monoclinic La2ZnRuO6 [P21/m] / r2SCAN / energy of formation -2.6 eV/atom
monoclinic Ba2MgPd2 [C2/m] / r2SCAN / resistivity times mean free path along worst axis 37.2 ×10⁻¹⁶ Ω m²
La3AgIn2 [P4/mmm] / r2SCAN / interband ε2 (0.5 eV) 32 / interband ε2 (0.75 eV) 40 / interband ε2 (1 eV) 41 / interband ε2 (1.25 eV) 34 / interband ε2 (1.5 eV) 26 / interband ε2 (2 eV) 21
Rb4BiPu3O12 [I4/mmm] / r2SCAN / net spin moment (with spin-orbit coupling) 4.71 μB per formula unit
orthorhombic Sr2NpO4 [Pbam] / r2SCAN+U / energy above hull 0.0 meV/atom / density 6.91 g/cm³
tetragonal Cs2RbMg2Br7 [I4/mmm] / r2SCAN+rVV10 / electron mass (in the ab plane) 0.34 m_e / electron mass (along c) 0.99 m_e
monoclinic Na2CoPt2O6 [C2/m] / r2SCAN+U / electron density of states mass 2.8 m_e / effective density of conduction states at 300 K 1.2e+20 per cm³ / distance to the next conduction band of its spin 0.47 eV / distance to the conduction bottom of the other spin 0.00 eV / hole mass 6.7 m_e / hole density of states mass 7.0 m_e
NaZnInCl4 [P21/m] / r2SCAN+rVV10 / calculated band gap 3.8 eV
Ba2MgO3 [C2/c] / r2SCAN / hydrostatic bulk modulus 75.9 GPa
MgCd2Te3 [Cc] / r2SCAN+rVV10 / hole mass (at 3° from [101]) 0.66 m_e / hole mass (at 3° from [10−1]) 0.70 m_e / hole mass (along b) 0.75 m_e
tetragonal V3Mn2Ru [P4/mmm] / r2SCAN / volume 13 Å³/atom
orthorhombic LiPdGeO4 [Imma] / r2SCAN / electron density of states mass 1.6 m_e / effective density of conduction states at 300 K 4.9e+19 per cm³ / distance to the next conduction band of its spin 0.00 eV / hole mass 5.1 m_e / hole density of states mass 4.7 m_e / effective density of valence states at 300 K 2.6e+20 per cm³
MgMn5O9F [P1] / r2SCAN+U / elastic constant (C45) 1.7 GPa / elastic constant (C46) -0.4 GPa / elastic constant (C56) 19.8 GPa
monoclinic Sc4N3F2 [C2/m] / r2SCAN (remark: metallic, and in good metals electrons carry most of the heat) / bulk over shear modulus 1.68 / longitudinal sound speed 8.00 km/s / transverse sound speed 4.61 km/s / mean sound speed 5.12 km/s / Debye temperature 655 K / minimum lattice thermal conductivity 1.8 W/(m K)
hexagonal MgNbB4 [P6/mmm] / r2SCAN / mean Bader charge (Mg) 1.68 e / mean Bader charge (Nb) 1.45 e / mean Bader charge (B) -0.78 e
tetragonal Sc2MgAu [P4/mmm] / r2SCAN / electrons per atom (filled shells, Sc 3d) 2.0 / band centre from the Fermi level (filled shells, Sc 3d) -1.64 eV / electrons per atom (filled shells, Au 5d) 9.6 / band centre from the Fermi level (filled shells, Au 5d) -5.07 eV
LiGaP2Se6 [P-31c] / r2SCAN+rVV10 / mean Bader basin volume (Li) 3.8 Å³ / mean Bader basin volume (Ga) 12.6 Å³ / mean Bader basin volume (P) 15.0 Å³ / mean Bader basin volume (Se) 30.6 Å³
tetragonal TiNi5Zn4 [P4/mmm] / r2SCAN (remark: metallic, and in good metals electrons carry most of the heat) / bulk over shear modulus 2.83 / longitudinal sound speed 5.44 km/s / transverse sound speed 2.67 km/s / mean sound speed 3.00 km/s / Debye temperature 391 K / minimum lattice thermal conductivity 1.2 W/(m K)
CaPd4Si4 [P42/nmc] / r2SCAN / plasma frequency 3.86 eV / rms Fermi velocity 5.54 ×10⁵ m/s / resistivity times mean free path 19.8 ×10⁻¹⁶ Ω m² / lowest plasma frequency 3.70 eV / highest plasma frequency 4.18 eV / resistivity times mean free path along best axis 17.5 ×10⁻¹⁶ Ω m²
tetragonal BaLaFeO4 [I4mm] / r2SCAN+U / net moment 0.0 μB/atom
cubic Ba2B12H12 [Fm-3] / r2SCAN / mean Bader charge (Ba) 1.43 e / mean Bader charge (B) 0.46 e / mean Bader charge (H) -0.69 e
hexagonal Rh6Sn5B2 [P-62m] / r2SCAN / interband ε2 (0.5 eV) 52 / interband ε2 (0.75 eV) 48 / interband ε2 (1 eV) 34 / interband ε2 (1.25 eV) 18 / interband ε2 (1.5 eV) 20 / interband ε2 (2 eV) 18
PbYInCl6 [P-31c] / r2SCAN+rVV10 / mean Bader basin volume (Pb) 24.5 Å³ / mean Bader basin volume (Y) 14.0 Å³ / mean Bader basin volume (In) 31.6 Å³ / mean Bader basin volume (Cl) 35.2 Å³
orthorhombic MnCu4Al [Cmmm] / r2SCAN (remark: metallic, and in good metals electrons carry most of the heat) / bulk over shear modulus 3.14 / longitudinal sound speed 5.16 km/s / transverse sound speed 2.44 km/s / mean sound speed 2.75 km/s / Debye temperature 354 K / minimum lattice thermal conductivity 1.0 W/(m K)